Simulation summary

| Compound | Space group | System | Method | Result |
|---|---|---|---|---|
| Na2TaNbO6 | Pmm2 | - | r2SCAN | unit-cell edge length a 3.930 Å; lattice constant b 7.861 Å; c 4.009 Å; calculated density 5.575 g/cc; nearest-neighbor distance averaged over all atoms 2.047 Å; shortest bond length from O to its first coordination sphere 1.845 Å |
| ordered Ta0.75Nb0.25NO | Cm | (001) biaxial strain, ε = +3% | r2SCAN | unit-cell edge length a 13.48 Å; lattice constant b 3.978 Å; c 6.667 Å; calculated density 7.405 g/cc; nearest-neighbor distance averaged over all atoms 1.961 Å; shortest bond length from Ta to its first coordination sphere 1.907 Å |
| IrPt3Si4 | Pm | - | PBEsol | unit-cell edge length a 5.489 Å; lattice constant b 3.591 Å; c 5.967 Å; calculated density 12.57 g/cc; nearest-neighbor distance averaged over all atoms 2.412 Å; conventional-cell β 90.32 deg |
| Ta3Nb5N8 | P3m1 | +3% biaxial strain in the (0001) plane | r2SCAN | unit-cell edge length a 3.036 Å; c 22.84 Å; calculated density 10.19 g/cc; nearest-neighbor distance averaged over all atoms 2.257 Å; shortest bond length from Nb to its first coordination sphere 2.258 Å; longest center-to-vertex distance in the Nb coordination polyhedron 2.271 Å |